* InGaZnO4 in the amorphous phase, O atom (neighbours Ga at 1.81 Å (which has 4 O), In at 2.06 Å (6 O), In at 2.10 Å (5 O)), defect-free, quenched sample 8, 1 eV broadening, energy scale calibrated to ZnO's measured peak: LAK with a full core hole on r2SCAN geometries (remark: not checked against measurements; a learned potential made the glass) peak absorption cross section at the oxygen K edge (1st peak out of 3) 0.75 Mb, σ_peak (O K-edge, 2nd of 3 peaks) 0.84 Mb, σ_peak (O K-edge XAS, peak 3 of 3) 0.75 Mb
* amorphous In-Ga-Zn oxide (In:Ga:Zn = 1:1:4), O atom (neighbours Zn at 1.90 Å (which has 4 O), Zn at 1.90 Å (4 O), In at 2.10 Å (5 O)), defect-free, quenched sample 1, 1 eV broadening, energy scale calibrated to ZnO's measured peak: r2SCAN with half a core hole (remark: not checked against measurements; a learned potential made the glass) peak absorption cross section at the oxygen K edge (1st peak out of 5) 0.78 Mb, σ_peak (O K-edge, 2nd of 5 peaks) 0.84 Mb, σ_peak (O K-edge XAS, peak 3 of 5) 0.94 Mb, absolute height of the 4th of 5 oxygen K-edge XAS peaks 0.89 Mb, absolute height of the 5th of 5 oxygen K-edge XAS peaks 0.50 Mb
* amorphous 1:3:2 indium-gallium-zinc oxide, mean spectrum of 8 random O atoms, defect-free, quenched sample 2, 1 eV broadening, energy scale calibrated to ZnO's measured peak: r2SCAN with half a core hole (remark: not checked against measurements; a learned potential made the glass) absorption cross-section at the only O K-edge peak 1.08 Mb
* Ga2O3 in the amorphous phase, O atom (neighbours Ga at 1.85 Å (which has 4 O), Ga at 1.88 Å (4 O), Ga at 1.92 Å (4 O); 2.38 Å from the defect) at an O vacancy (charge +2; the missing O was bonded to 3 Ga; nearest metals Ga at 2.4 Å, Ga at 2.4 Å, Ga at 3.0 Å, Ga at 3.2 Å and Ga at 3.5 Å), 1 eV broadening, energy scale calibrated to ZnO's measured peak: r2SCAN with half a core hole (remark: not checked against measurements; a learned potential made the glass; includes a lasting rearrangement of the glass) peak absorption cross section at the oxygen K edge (1st peak out of 3) 1.33 Mb, σ_peak (O K-edge, 2nd of 3 peaks) 1.24 Mb, σ_peak (O K-edge XAS, peak 3 of 3) 0.48 Mb
* amorphous 1:1:2 indium-gallium-zinc oxide, O atom (neighbours Zn at 1.88 Å (which has 3 O), Zn at 2.09 Å (4 O), In at 2.13 Å (5 O), In at 2.26 Å (6 O); 2.23 Å from the defect) at an O vacancy (charge +2; the missing O was bonded to 1 Ga and 2 Zn; nearest metals Zn at 1.9 Å, Zn at 2.1 Å, Ga at 2.6 Å, Ga at 3.1 Å and Zn at 3.2 Å), 1 eV broadening, energy scale calibrated to ZnO's measured peak: r2SCAN with a full core hole (remark: not checked against measurements; a learned potential made the glass) peak absorption cross section at the oxygen K edge (1st peak out of 3) 1.08 Mb, σ_peak (O K-edge, 2nd of 3 peaks) 0.53 Mb, σ_peak (O K-edge XAS, peak 3 of 3) 0.80 Mb
* amorphous In-Ga-Zn oxide (In:Ga:Zn = 4:1:1), O atom (neighbours Ga at 1.83 Å (which has 5 O), In at 2.09 Å (6 O), In at 2.18 Å (5 O)), defect-free, quenched sample 3, 1 eV broadening, energy scale calibrated to ZnO's measured peak: r2SCAN with a full core hole (remark: not checked against measurements; a learned potential made the glass) peak absorption cross section at the oxygen K edge (1st peak out of 3) 0.84 Mb, σ_peak (O K-edge, 2nd of 3 peaks) 1.01 Mb, σ_peak (O K-edge XAS, peak 3 of 3) 0.32 Mb
* amorphous 3:1:1 indium-gallium-zinc oxide, O atom (neighbours Ga at 1.90 Å (which has 4 O), In at 2.22 Å (6 O), In at 2.32 Å (6 O)), defect-free, quenched sample 4, 1 eV broadening, energy scale calibrated to ZnO's measured peak: r2SCAN with a full core hole (remark: not checked against measurements; a learned potential made the glass) peak absorption cross section at the oxygen K edge (1st peak out of 3) 1.34 Mb, σ_peak (O K-edge, 2nd of 3 peaks) 0.80 Mb, σ_peak (O K-edge XAS, peak 3 of 3) 0.42 Mb
* In2O3 in the amorphous phase, O atom (neighbours In at 2.11 Å (which has 6 O), In at 2.11 Å (6 O), In at 2.16 Å (6 O), In at 2.35 Å (6 O)), defect-free, quenched sample 4, 1 eV broadening, energy scale calibrated to ZnO's measured peak: r2SCAN with half a core hole (remark: not checked against measurements; a learned potential made the glass) peak absorption cross section at the oxygen K edge (1st peak out of 3) 1.19 Mb, σ_peak (O K-edge, 2nd of 3 peaks) 1.11 Mb, σ_peak (O K-edge XAS, peak 3 of 3) 1.13 Mb